Crystal; Space group; System; Functional; Electronic density of states at the Fermi energy, N(EF) [states/(eV atom)]
elemental ruthenium; P6₃/mmc; randomly distributed B interstitials, concentration of 3.1 per 100 host sites; DFT (PBEsol); 0.83